First-principles data

Hf at the coincidence interface of Cu(111) with two sheets of graphene, most stable site, one solute atom per 0.66 nm², matched at 12:13 surface cells, rotated by 16.1°, graphene strained by -1.5% and -1.5% by r2SCAN+rVV10 (remark: an idealized interface, with no sites tried inside the graphene) -> nearest C neighbour distance from the Hf solute 2.64 Å, nearest Cu neighbour distance from the Hf solute 2.68 Å, q$_{Bader}$ of the Hf solute 1.60 e, m$_{Hirshfeld}$ of the Hf solute 0.00 Bohr magnetons, volume of the Voronoi polyhedron around the Hf solute 14.8 Å³